{"compound": "Fe₇(AsO₄)₆", "space_group": "#2", "method": "r2SCAN+U", "magnetic moment [μB per atom]": 0.00}
{"compound": "TaNi₉Sb₂", "space_group": "#123", "method": "derived from the RPA on the volume (on r2SCAN's orbitals)", "density by the RPA [g/cm³]": 10.41}